Simulation summary

DFT-r2SCAN predicts that beta-Ag2Te (P2_1/c) ((001) biaxial strain, ε = +1.5%) has a distance from tellurium to the furthest atom in its first coordination sphere of 3.239 Å and a lattice strain perpendicular to the (001) planes of -1.553 %.